Computed values

r2SCAN gives In-doped 4H-SiC (P6₃mc, 1.0×10²¹ cm⁻³, 2.08% of C sites substituted) (periodic array of neutral dopants, site beside 4 Si (hexagonal), at the undoped r2SCAN lattice, site symmetry 3m, no spin-orbit coupling) (remark: not checked against measurements; another form is close in energy, and other methods may prefer it) a calculated mean energy of the lowest minority-spin In p level in the gap (above the valence band edge) of 1.29 eV, a calculated bottom of the lowest minority-spin In p level in the gap (above the valence band edge) of 1.23 eV, a calculated top of the lowest minority-spin In p level in the gap (above the valence band edge) of 1.32 eV, a filling of the lowest minority-spin In p level in the gap of 100 % and a share on In of the lowest minority-spin In p level in the gap of 30 %.